Calculated properties

| Formula | Space group | Functional | Work function Φ [eV] |
|---|---|---|---|
| (332) Nb8Ru surface | I4/mmm | DFT-r2SCAN | 3.76 |
| (10-1) Mg5Ru surface | C2/m | DFT-r2SCAN | 3.16 |
| (131) NaHgIn4 surface | Cmmm | DFT-r2SCAN | 3.71 |
| (201) Ti2V3C4 surface | C2/m | DFT-r2SCAN | 3.50 |